Calculated properties

| Formula | Space group | System | Theory | Result |
|---|---|---|---|---|
| Sr2Pt2Cd | Immm | (001) surface | r²SCAN | vacuum work function 2.26 eV |
| tetragonal Nb2Sn(310) | #136 | - | r²SCAN | specific surface energy 1.51 J/m2 |
| monoclinic MgAl(HPO4)(PO4)·2H2O | #4 | - | r²SCAN | enthalpy of formation -2.12 eV per atom |
| monoclinic Ti15ReS32 | #8 | - | r²SCAN | bulk modulus 51 GPa |